Simulation summary

Task: estimate the DFT (PBEsol) result for Ge₂ZrSnO₆ (#123).
Answer: CBM effective mass 0.28 mₑ

Q: What does DFT (r2SCAN) give for Au₃TaSe₄ (gold tantalum selenide) (#215)?
A: The lattice parameter along the a axis is 6.079 Å, the ρ is 8.039 g/cm3 and the mean nearest-neighbor separation is 2.534 Å.

Q: What does DFT (r2SCAN) give for intermetallic Ti₆MnCo (#139) (at p = 6 GPa)?
A: The density of states N(E) averaged over approximately E_F ± 0.2 eV is 1.047 states/eV per atom.

Task: estimate the HSE03 result for intermetallic Ba₂Au₂Zn (#12) (+1.6% biaxial strain parallel to (001), zero out-of-plane strain).
Answer: calculated band gap 0.00 eV

Task: estimate the DFT (PBEsol) result for BaSrZr₂O₆ (barium strontium zirconium oxide) (#160) (at p = 15 GPa) (remark: doubtful: the cell's symmetry or starting geometry may have kept it from a lower structure).
Answer: mean nearest-neighbor separation 2.188 Å, minimum first-shell coordination distance d_min of Sr 2.841 Å and longest Sr–neighbour distance in the first coordination sphere 2.841 Å

Q: What does DFT (PBEsol) give for Ni₂BiSbAs₂ (#4)?
A: The density of states N(E) averaged over approximately E_F ± 0.4 eV is 0.437 states/eV per atom.

Q: What does SOGGA11 give for HgZnSSe (#10)?
A: The mean atomic volume is 19.8 Å^3/atom.

Q: What does BEEF-vdW give for In₄NAsBi₂ (#156) (same cell size and shape as In₄NAsSb₂)?
A: The calculated band gap is 0.00 eV.

Q: What does DFT-LDA give for Y₂SeO₆ (#121)?
A: The CBM effective mass is 0.68 mₑ.

Task: estimate the DFT (PBEsol) result for Sn₂HgSeTe₂ (#44).
Answer: density of states N(E) averaged over approximately E_F ± 0.2 eV 0.418 states/eV per atom

Q: What does hybrid DFT (HSE06) give for intermetallic TaTi (#129) ((100) in-plane biaxial strain of +3%)?
A: The density of states N(E) averaged over approximately E_F ± 0.2 eV is 1.326 states/eV per atom and the ⟨v_F⟩ is 4.426 10⁵ m/s.

Task: estimate the SOGGA result for niobium dioxide (#42).
Answer: density of states N(E) averaged over approximately E_F ± 0.2 eV 0.502 states/eV per atom and ⟨v_F⟩ 2.735 10⁵ m/s

Q: What does r2SCAN+D3(BJ) give for Ge2H8N2 (P21/c) (at 2 GPa) (remark: doubtful: two programs disagree under rVV10)?
A: The harmonic mean of the directional hole effective masses is 2.298 mₑ.

Task: estimate the HSE06+BSE result for GaBiTa₂O₈ (gallium bismuth tantalum oxide) (#8).
Answer: binding energy E_b of the lowest-energy direct exciton 0.481 eV and 589 nm refractive index with excitonic contributions included 2.386

Q: What does MS-B86bl give for Mg₂Sc₆O (magnesium scandium oxide) (#225) (at p = 1.5 GPa)?
A: The density of states N(E) averaged over approximately E_F ± 0.2 eV is 0.977 states/eV per atom.

Q: What does DFT (r2SCAN) give for SrNiF4 (Cmcm)?
A: The ρ is 4.538 g/cm3, the mean nearest-neighbor separation is 2.059 Å, the lattice parameter along the a axis is 4.076 Å, the b is 14.50 Å, the lattice parameter c is 5.504 Å and the average distance from the Ni site to its 6 nearest neighbors is 1.984 Å.